Calculated properties

ZnGeP2(110) [I-42d]/Si3Ge(112) [P-4m2] [diamond structure (110)] by r²SCAN+rVV10 with HSE06 band edges => valence offset (film less substrate) -0.500 eV, conduction offset (film less substrate) 0.543 eV
Fm-3m LiI(110) on Pn-3m Cu2O(110) by r²SCAN+rVV10 with HSE06 band edges => valence offset (film less substrate) -1.06 eV, conduction offset (film less substrate) 1.96 eV
P31c Si3N4(10-10) on Pnma CsPbBr3(010) by r²SCAN+rVV10 with HSE06 band edges => valence offset (film less substrate) -2.21 eV, conduction offset (film less substrate) 2.27 eV
AlP(110) [F-43m]/CdP2(100) [Pna2_1] by r²SCAN+rVV10 with HSE06 band edges => valence offset (film less substrate) -0.398 eV, conduction offset (film less substrate) -0.250 eV
KCl(100) [Fm-3m]/HfZrO4(110) [P-1] [baddeleyite (110)] by r²SCAN+rVV10 with HSE06 band edges => valence offset (film less substrate) -1.25 eV, conduction offset (film less substrate) -0.0227 eV
Fm-3m KF(100) on F-43m AlAs(110), fit 2 by r²SCAN+rVV10 with HSE06 band edges => valence offset (film less substrate) -3.19 eV, conduction offset (film less substrate) 3.23 eV
I-42d SiO2(100) on Fm-3m MgS(100) by r²SCAN+rVV10 with HSE06 band edges => valence offset (film less substrate) -3.06 eV, conduction offset (film less substrate) 0.930 eV
AlGaN2(010) [Pmc2_1] [wurtzite (10-10)]/6H SiC(10-10) by r²SCAN+rVV10 with HSE06 band edges => valence offset (film less substrate) -1.28 eV, conduction offset (film less substrate) 0.193 eV
Pm-3m BaZrO3(100) on F-43m GaAs(100), fit 2 by r²SCAN+rVV10 with HSE06 band edges => valence offset (film less substrate) -2.43 eV, conduction offset (film less substrate) 0.942 eV
BAs(110) [F-43m]/ScAuSn(110) [F-43m] by r²SCAN+rVV10 with HSE06 band edges => valence offset (film less substrate) -0.317 eV, conduction offset (film less substrate) 1.28 eV
Fm-3m K2SnCl6(111) on P63/mmc MoTe2(0001) by r²SCAN+rVV10 with HSE06 band edges => valence offset (film less substrate) -2.82 eV, conduction offset (film less substrate) -0.337 eV
F-43m ZnTe(110) on P3121 Te(10-10) by r²SCAN+rVV10 with HSE06 band edges => valence offset (film less substrate) -0.169 eV, conduction offset (film less substrate) 1.45 eV
F-43m TaRuSb(110) on Imma SiB3(010) by r²SCAN+rVV10 with HSE06 band edges => valence offset (film less substrate) 0.705 eV, conduction offset (film less substrate) -0.237 eV
RbF(100) [Fm-3m]/Te2O5(100) [P2_1] by r²SCAN+rVV10 with HSE06 band edges => valence offset (film less substrate) 1.50 eV, conduction offset (film less substrate) 5.91 eV
PbTe(111) [Fm-3m]/BaS3(101) [P-42_1m] by r²SCAN+rVV10 with HSE06 band edges => valence offset (film less substrate) 1.21 eV, conduction offset (film less substrate) -0.856 eV
Fm-3m NaCl(110) on Pnma GeS(100) by r²SCAN+rVV10 with HSE06 band edges => valence offset (film less substrate) -2.47 eV, conduction offset (film less substrate) 2.53 eV